Simulation summary

Ba2OPo (P4/nmm, no. 129)
functional: r²SCAN
elastic Debye temperature: 170.8 K

Na6H2ClF3 (Cm, no. 8)
functional: GGA-PBEsol
elastic Debye temperature: 411.3 K

ZnSnGePAs (P1, no. 1)
functional: GGA-PBEsol
elastic Debye temperature: 301.4 K

MgAgZn2Te4 (Ama2, no. 40)
functional: GGA-PBEsol
elastic Debye temperature: 158.1 K